cubic magnesium vanadium oxide (Mg3VO4) (space group Pm-3m), temperature: 300 by Boltzmann equation in r2SCAN+U (remark: without scattering by spins) -> κ_lat along the lowest-conductivity axis (T = 300 K, BTE, r²SCAN+U) 44.59 W/(m K), lattice thermal conductivity anisotropy κ_max/κ_min at 300 K (r2SCAN+U, BTE) 1.00